- cubic ordered Zn0.25Cd0.75O (P-43m), v_Zn^× center, 32-atom supercell: DFT-PBE mean outward displacement of first-shell atoms from the defect site 0.492 angstrom, largest host-atom relaxation distance 0.492 angstrom